DFT results

W4SSe7 [P3m1], -3% uniaxial strain along [11-20], other dimensions held by MACE-MPA-0+D3(BJ) (machine-learned potential) => strain energy per atom 12.31 meV atom⁻¹, uniaxial stress (+ tensile, − compressive) -6.715 GPa
tetragonal S2Si by HSE06 hybrid DFT => calculated minimum direct band gap 3.989 eV